1. Nb2Rh5Pt5 [C2/m], (100)-oriented surface, 15.6 Å thin film: HISS computed band gap 0.0 eV
2. Pt5NiGeSi2 [Amm2], (010)-oriented surface, 17.3 Å thin film: HISS computed band gap 0.0 eV
3. Sc2Pt2Ga3Al [Cm], (010)-oriented surface, 8.4 Å thin film: DFT-HSE06 computed band gap 0.0 eV
4. antifluorite Mg2Ge [Fm-3m], (111) surface, 11.0 Å film: HSE06@PBE computed band gap 1.0 eV; vs observed: bulk Mg2Ge (antifluorite, Fm-3m): band gap 0.54 eV (298 K, indirect)
5. Ga4NAs2Sb [I-42m], (100)-oriented surface, 13.8 Å thin film: DFT-HSE06 computed band gap 0.0 eV
6. Al3GaP2As2 [P-1]: HSEsol computed band gap 1.0 eV
7. Ag2CrO2 [P-3m1], (10-10) surface, 7.6 Å film: DFT-HSE06 computed band gap 0.0 eV
8. HfPtGe [Pnma], (001)-oriented surface, 11.5 Å thin film: DFT-HSE06 computed band gap 0.0 eV